Calculations on BaPdAgCd in #160 with LDA+SOC yield an electronic DOS in a window of about ±0.2 eV centered on the Fermi energy of 0.458 states/eV per atom and a mean Fermi velocity ⟨vF⟩ of 5.864 10⁵ m/s.

Calculations on Hf3ZrSn2 in P-4m2 with rev-vdW-DF2 yield an electronic DOS in a window of about ±0.2 eV centered on the Fermi energy of 0.709 states/eV per atom.

Calculations on WIr in #65 with MS0 yield an electronic DOS in a window of about ±0.2 eV centered on the Fermi energy of 0.677 states/eV per atom and a mean Fermi velocity ⟨vF⟩ of 4.621 10⁵ m/s.

Calculations on TaMo2N3 in R32 with LDA (VWN) yield an electronic DOS in a window of about ±0.2 eV centered on the Fermi energy of 0.513 states/eV per atom.